First-principles data

We ran HSE06 hybrid DFT on a (11-20)-oriented hexagonal SnTe surface (space group P6_3/mmc, No. 194) (d_slab = 10.8 Å) and found that its WF is 4.1 eV. As measured, SnTe (Fm-3m) has a work function of 5.1 eV (8e+20 carriers per cm³, p-type, from Al-Al2O3-SnTe junction, tunnelling).
When a (001)-oriented orthorhombic CoGe surface (space group Pnma, No. 62) (d_slab = 12.1 Å) is calculated with MGGAC, the WF is 4.8 eV.
We ran rev-vdW-DF2 on a (10-10)-oriented hexagonal Sc3Pt2Ag3 surface (space group P-62m, No. 189) (d_slab = 12.5 Å) and found that its WF is 3.8 eV.
We ran r2SCAN meta-GGA on a (11-20)-oriented trigonal YbAl2Si2 surface (space group P-3m1, No. 164) (d_slab = 16.5 Å) and found that its WF is 3.9 eV.
We ran optPBE-vdW on the (010) surface of Co2PtNi3 (space group Amm2) (3.9 Å film) and found that its WF is 4.9 eV.
We ran optPBE-vdW on a (111)-oriented cubic Ni8N surface (space group Fm-3m, No. 225) (d_slab = 12.3 Å) and found that its WF is 5.4 eV.
We ran HSE03 on a (100)-oriented tetragonal Rh3Cu surface (space group I4/mmm, No. 139) (d_slab = 3.7 Å) and found that its WF is 5.0 eV.
We ran DFT (PBEsol) on the (001) surface of Nb4CrN5 (space group I4/m) (6.5 Å film) and found that its WF is 3.6 eV.